Calculated properties

An O atom (bonded to 1 In, 1 Ga and 3 Zn; to 1 In, 1 Ga and 2 Zn without the defect; 2.91 Å from the defect) at an O vacancy (charge 0; the missing O was bonded to 1 In, 1 Ga and 2 Zn; nearest metals Ga at 1.7 Å, Zn at 1.7 Å, In at 1.8 Å, Zn at 2.3 Å and In at 3.4 Å) in amorphous In-Ga-Zn oxide (In:Ga:Zn = 1:1:2) was studied in HSE06 on r2SCAN geometries (remark: such values missed their lab check; a learned potential made the glass), where its ¹⁷O quadrupole coupling C_Q (eQV_zz/h) equals -1.17 MHz.
Within rev-vdW-DF2//r2SCAN+rVV10, the reaction SiMe3(NMe2) → SiMe3* + NMe2* (SiMe3(NMe2) = (dimethylamino)trimethylsilane) on amorphous MoO3 with 4.1 OH/nm² (model of the native oxide on Mo) (1.46 nm² cell) (remark: r2SCAN+rVV10 missed its lab check on barriers; a lower, reacted state exists; an electron probably moves on adsorption; one patch of a glass that a learned potential made; the adsorbed molecule is an ion) is found to have a barrier height measured from the adsorbed state of 1.10 eV.